Simulation summary

* ordered Sn₀.₂₅Si₀.₂₅Ge₀.₅ (No. 160), (11-20) face, film thickness: 4.1 Å, termination: H: DFT-PBE conduction band minimum below the vacuum level 3.07 eV
* BaClBr (No. 129): PBE0@PBE calculated Eg 6.35 eV